First-principles data

At the PBEsol level, silver lanthanum tungstate (LaAgW2O8) (C2/m) (biaxial ε∥ = -3%, (001) plane) shows a longest center-to-vertex distance in the O coordination polyhedron of 2.117 Å and an out-of-plane strain normal to (001) of 3.337 %.
According to r2SCAN, Hg3Se2Te (P3m1) has a crystal density of 7.797 g/cm³, an average nearest-neighbor distance of 2.700 Å, a unit-cell parameter a of 4.467 Å, a c of 10.94 Å and an average distance from the Hg site to its 4 nearest neighbors of 2.737 Å.